First-principles data

| crystal | space group | functional | result |
|---|---|---|---|
| InPd2Y2 | No. 127 | r²SCAN | one-dimensional rms displacement of Y atoms at 0 K 0.042 Å; one-dimensional rms displacement of Pd atoms at 0 K 0.043 Å; one-dimensional rms displacement of In atoms at 0 K 0.043 Å |
| PdLaKO3 | No. 12 | r²SCAN | one-dimensional rms displacement of K atoms at 0 K 0.058 Å; one-dimensional rms displacement of La atoms at 0 K 0.034 Å; one-dimensional rms displacement of Pd atoms at 0 K 0.034 Å; one-dimensional rms displacement of O atoms at 0 K 0.061 Å |
| PtBa2H6 | No. 64 | r²SCAN | one-dimensional rms displacement of Ba atoms at 0 K 0.040 Å; one-dimensional rms displacement of Pt atoms at 0 K 0.039 Å; one-dimensional rms displacement of H atoms at 0 K 0.148 Å |
| FeKS2 | No. 15 | r²SCAN | one-dimensional rms displacement of K atoms at 0 K 0.071 Å; one-dimensional rms displacement of Fe atoms at 0 K 0.048 Å; one-dimensional rms displacement of S atoms at 0 K 0.061 Å |
| AlK3Cs6Sb4 | No. 194 | r2SCAN+rVV10 | one-dimensional rms displacement of Cs atoms at 0 K 0.053 Å; one-dimensional rms displacement of K atoms at 0 K 0.068 Å; one-dimensional rms displacement of Al atoms at 0 K 0.058 Å; one-dimensional rms displacement of Sb atoms at 0 K 0.047 Å |
| BiAgBa3O6 | No. 167 | r²SCAN | one-dimensional rms displacement of Ag atoms at 0 K 0.054 Å; one-dimensional rms displacement of Ba atoms at 0 K 0.037 Å; one-dimensional rms displacement of Bi atoms at 0 K 0.028 Å; one-dimensional rms displacement of O atoms at 0 K 0.065 Å |
| NiSO4·H2O | C2/c | r2SCAN+U | one-dimensional rms displacement of Ni atoms at 0 K 0.041 Å; one-dimensional rms displacement of H atoms at 0 K 0.130 Å; one-dimensional rms displacement of S atoms at 0 K 0.040 Å; one-dimensional rms displacement of O atoms at 0 K 0.060 Å |
| Ag2InGaSe4 | I-4 | r2SCAN+rVV10 | one-dimensional rms displacement of Ag atoms at 0 K 0.058 Å; one-dimensional rms displacement of In atoms at 0 K 0.044 Å; one-dimensional rms displacement of Ga atoms at 0 K 0.046 Å; one-dimensional rms displacement of Se atoms at 0 K 0.047 Å |
| In3Ru | No. 136 | r²SCAN | one-dimensional rms displacement of Ru atoms at 0 K 0.033 Å; one-dimensional rms displacement of In atoms at 0 K 0.040 Å |
| IrEuGe2 | No. 63 | r²SCAN | one-dimensional rms displacement of Eu atoms at 0 K 0.037 Å; one-dimensional rms displacement of Ir atoms at 0 K 0.032 Å; one-dimensional rms displacement of Ge atoms at 0 K 0.043 Å |
| gillespite II (FeBaSi4O10) | - | r2SCAN+U | one-dimensional rms displacement of Ba atoms at 0 K 0.042 Å; one-dimensional rms displacement of Fe atoms at 0 K 0.044 Å; one-dimensional rms displacement of Si atoms at 0 K 0.042 Å; one-dimensional rms displacement of O atoms at 0 K 0.064 Å |
| Co2Nb4C | No. 227 | r²SCAN | one-dimensional rms displacement of Nb atoms at 0 K 0.033 Å; one-dimensional rms displacement of Co atoms at 0 K 0.042 Å; one-dimensional rms displacement of C atoms at 0 K 0.051 Å |
| Ga3Cs | No. 119 | r²SCAN | one-dimensional rms displacement of Cs atoms at 0 K 0.045 Å; one-dimensional rms displacement of Ga atoms at 0 K 0.047 Å |
| Zr8C5N3 | No. 166 | r²SCAN | one-dimensional rms displacement of Zr atoms at 0 K 0.031 Å; one-dimensional rms displacement of C atoms at 0 K 0.052 Å; one-dimensional rms displacement of N atoms at 0 K 0.053 Å |
| BaZnSnF6 | P3 | r²SCAN | one-dimensional rms displacement of Ba atoms at 0 K 0.041 Å; one-dimensional rms displacement of Zn atoms at 0 K 0.046 Å; one-dimensional rms displacement of Sn atoms at 0 K 0.043 Å; one-dimensional rms displacement of F atoms at 0 K 0.072 Å |
| ZnFrI3 | No. 36 | r2SCAN+rVV10 | one-dimensional rms displacement of Fr atoms at 0 K 0.050 Å; one-dimensional rms displacement of Zn atoms at 0 K 0.053 Å; one-dimensional rms displacement of I atoms at 0 K 0.052 Å |